Calculated properties

Calculations on Cs2TaBr5Cl (I4mm) with r2SCAN+rVV10 yield a net magnetic moment μ of 0.00 μB/atom.